According to r2SCAN, DyMoO₄Cl [C2/m, #12] has a Dy-projected mean phonon frequency of 126 1/cm, a Mo-projected mean phonon frequency of 305 1/cm, an O-projected mean phonon frequency of 432 1/cm and a Cl-projected mean phonon frequency of 166 1/cm.